At the r2SCAN+rVV10 level, one Br atom on free-standing graphene with a six-atom hole (one ring) whose 6 rim atoms are replaced by N (remark: not checked against measurements; roughly relaxed, and needn't be a minimum or a saddle) shows an energy relative to the free atom (held at the neck of the widest channel) of 0.07 eV.

At the RPBE on r2SCAN+rVV10 geometries level, one Li atom on a free-standing 1H-MoS2 monolayer with a top-bottom S vacancy pair at the closest possible separation (remark: the same calculation in r2SCAN+rVV10 missed its lab check; the path crosses beside the opening) shows a ΔETS for atom permeation, referenced to the gas-phase atom of 2.34 eV and a relative energy of the pass-through transition state (zero: adatom on pristine sheet) of 3.75 eV.

At the HSE06+rVV10 on r2SCAN+rVV10 geometries level, lone zirconium atom on a free-standing one-layer 1T-SnS2 membrane with one missing S atom in the top face (remark: the same calculation in r2SCAN+rVV10 missed its lab check; may not be converged; the highest hop lies on one face, not in the crossing) shows a ΔETS for atom permeation, referenced to the gas-phase atom of -6.05 eV and a relative energy of the pass-through transition state (zero: adatom on pristine sheet) of 0.12 eV.

According to r2SCAN+rVV10, W/h-BN free-standing monolayer with a pentagon-heptagon grain boundary, tilt angle 21.8°, homoelemental N-N bonds (one W atom) (remark: this method missed its lab check; the highest hop lies on one face, not in the crossing) has a ΔETS for atom permeation, referenced to the gas-phase atom of 0.37 eV, a relative energy of the pass-through transition state (zero: W atom in its bulk) of 8.73 eV and a relative energy of the pass-through transition state (zero: adatom on pristine sheet) of 0.71 eV.